DFT results

According to DFT-r2SCAN, cubic C1 I3 Li1 N2 Sr2 (space group Fd3̄m) has a mean Bader charge (Li) of 0.90 e, a mean Bader charge (Sr) of 1.61 e, a mean Bader charge (C) of 1.73 e, a mean Bader charge (N) of -1.68 e and a mean Bader charge (I) of -0.83 e.